First-principles data

Mn$_{3}$Co$_{4}$Al intermetallic [I4/mmm] by DFT (r2SCAN) → E$_{f}$ -0.23 eV atom⁻¹
copper selenide (Cu$_{2}$Se$_{3}$) [C2/c] by hybrid DFT (HSE06) → E$_{f}$ -0.16 eV atom⁻¹